Computed values

Pt4Rh3Cr2(001) surface (C2/m), 22.9 Å thick film by DFT-r2SCAN (remark: not the ground state; doubtful) -> net moment 0.37 μB/atom
SnSr2Ge2 (P4/mbm), point defect V_Sn×, supercell size: 30 atoms by DFT-PBEsol -> density of states within about 0.4 eV of the Fermi level 0.509 states/eV per atom
V4InC2Sb (P-6m2), Ta substituting for V (site 2 of 2), 1 in 16 by SevenNet-0 (machine-learned potential) -> substitution energy -0.24 eV
Hg2SnCs2Te4 (C2/m) by r2SCAN+rVV10 -> energy of formation -0.64 eV/atom
GeSi7 (R3m), In substituting for Si (site 12 of 14), 1 in 42 by DFT-HSE06 -> theoretical widest gap near the Fermi level 0.686 eV, theoretical gap between filled and empty levels 0.000 eV
NiCo5PtFe2 (Cm) by DFT-PBEsol -> net moment 1.60 μB/atom
CrCoS2Br2 (P2_1/m), sheet, 1-layer by r2SCAN+rVV10 -> energy of formation -0.85 eV/atom
FeCoPt2 (Cm), (010) surface, 4.0 Å film by DFT-PBEsol -> density of states within about 0.2 eV of the Fermi level 1.094 states/eV per atom, spin polarisation near the Fermi level -66.81 %, largest spin moment on one atom 3.054 μB
GaB2P3(100) surface (Imm2), 6.7 Å thick film by DFT-r2SCAN -> ionization energy 5.67 eV
chalcopyrite CdGeAs2 (I-42d), Ag substituting for Cd, 1 in 10 by DFT-PBEsol -> substitution energy 0.85 eV
CaCuP2 (Cmcm) by DFT-PBEsol -> bulk modulus 90 GPa
Ga2VZr6 (P-62m) by optB88-vdW -> theoretical band gap 0.00 eV
Mg2Sc2Co (I4/mmm), (001) surface, 10.0 Å film by DFT-r2SCAN -> net moment 0.23 μB/atom
PbO2 (I4/m), (100) surface, 11.2 Å film by vdW-DF -> ionization energy 7.22 eV
Ga2In6P3As5 (P1), point defect V_Ga× (next to 1 As and 3 P), 32-atom supercell, referenced to the pure elements by SCAN+rVV10 (remark: doubtful: it includes the strain energy of another functional's geometry) -> defect formation energy 4.07 eV
AgAuSr(110) surface (Pnma), 6.0 Å thick film by SG4 -> density of states within about 0.2 eV of the Fermi level 0.317 states/eV per atom
GaInNi6N (F-43m) by DFT-r2SCAN -> density 8.970 g/cm³, mean distance to the nearest neighbour 2.044 Å, lattice constant a 7.416 Å, mean distance from In to its 12 nearest neighbours 2.622 Å, mean distance from Ga to its 12 nearest neighbours 2.622 Å
In4GaAsSb4 (Imm2), neutral Sb vacancy (site 2 of 4), 30-atom cell, from the pure elements by DFT-r2SCAN -> defect formation energy 2.69 eV
AlNi2Pt6(001) surface (C2/m), 7.7 Å thick film by r2SCAN+rVV10 -> density of states within about 0.2 eV of the Fermi level 0.857 states/eV per atom, spin polarisation near the Fermi level -20.79 %, largest spin moment on one atom 0.990 μB
RhIr3La2Ge4 (P-4m2), point defect V_Ge× (site 1 of 3), supercell size: 30 atoms by optB88-vdW -> density of states within about 0.4 eV of the Fermi level 0.591 states/eV per atom
NiMnN2 (I-42d), point defect Fe_Ni, 1 out of 8 by DFT (LDA) -> density of states within about 0.4 eV of the Fermi level 0.704 states/eV per atom
ZnNbTi2 (P4/mmm), point defect V_Ti×, 32-atom supercell, referenced to the pure elements by DFT-HSE06 (remark: doubtful: it includes the strain energy of another functional's geometry) -> defect formation energy 2.43 eV
Sr4Sb2N, (100) film, ~10 Å thick, indexed on the ordered crystal's axes by HSEsol+SOC -> density of states within about 0.2 eV of the Fermi level 0.709 states/eV per atom
MoZrHf, (100) film, approximately 8 Å thick, with Sc on the outermost Zr sites by HISS -> work function 3.09 eV
Sb6S4Se2Te3 (Cm), sheet, 1-layer by HSE06+D3(BJ) (remark: doubtful) -> electron affinity 4.25 eV
cubic Laves phase Cr2Hf by revTPSS -> density of states within about 0.4 eV of the Fermi level 0.718 states/eV per atom
SnAgCsCl6 (P312), point defect V_Cl×, supercell size: 27 atoms by revM11 (remark: doubtful) -> theoretical widest gap near the Fermi level 5.928 eV
Bi3SbP4S4 (P1) by r2SCAN+rVV10 -> hole mass (harmonic mean over directions) 0.349 m_e
Ga2In3P4As (I-4m2), point defect Se_As, 1 out of 5 by mTASK -> theoretical widest gap near the Fermi level 1.732 eV, theoretical gap between filled and empty levels 0.000 eV
Ga8P7As (Fmm2), point defect Se_P (site 3 of 3), 1 out of 14 by DFT-r2SCAN (remark: doubtful) -> substitution energy 0.92 eV
Bi2SrO6 (P-31m), point defect Nb_Bi, 16.7% Nb doping by TASK -> median energy of the optical transitions 7.871 eV
In3AgP2Se2 (P-4m2), point defect Te_P, 1 out of 8 by TM (remark: doubtful: it includes the strain energy of another functional's geometry) -> substitution energy 0.72 eV